Simulation summary

Crystal	Theory	VBM of the film relative to the substrate [eV]	CBM of the film relative to the substrate [eV]
InP(110)/SrS$_2$(001), coincidence cell 2	r2SCAN+rVV10 with HSE06 band edges	-0.999	-1.99
SrO(100)/BaO$_2$(001)	r2SCAN+rVV10 with HSE06 band edges	-0.258	0.660